Computed values

Compound & Space group & Theory & Remark & Magnetic moment [Bohr magnetons per atom] \\
\hline
cubic ScNbRu$_{2}$ & No. 225 & DFT-PBE & - & 0.00 \\
orthorhombic Cs$_{2}$CrP$_{2}$ & No. 63 & r2SCAN+rVV10 & the magnetic order is undecided & 0.00 \\
tetragonal LiMn$_{2}$GaN & No. 123 & DFT-r2SCAN & - & 0.00 \\
tetragonal CsNiZnP$_{4}$ & No. 119 & DFT-r2SCAN & - & 0.00 \\
cubic Li$_{2}$Al & No. 216 & DFT-r2SCAN & - & 0.00 \\
orthorhombic KBiTi$_{2}$O$_{6}$ & No. 51 & DFT-r2SCAN & - & 0.00 \\
LiI7O18 & P3 & r2SCAN+rVV10 & - & 0.00 \\
cubic Cs$_{2}$TeAt$_{6}$ & No. 225 & DFT-r2SCAN & - & 0.00 \\
tetragonal Fe$_{2}$MnGa & No. 123 & DFT-r2SCAN & - & 2.04 \\
K2HfCl6 & R-3 & DFT-r2SCAN & - & 0.00 \\
tetragonal LaInBr$_{4}$ & No. 141 & optB86b-vdW & - & 0.00 \\
PdRb₂I₃Cl & Amm2 & r2SCAN+rVV10 & - & 0.00 \\